## hexagonal AgNa5P2 (space group P63/mmc)
r2SCAN results
ΔE(VB1–VB2): 0.00 eV

## monoclinic HfCu2K2Se4 (space group C2/m)
r2SCAN results
ΔE(VB1–VB2): 0.38 eV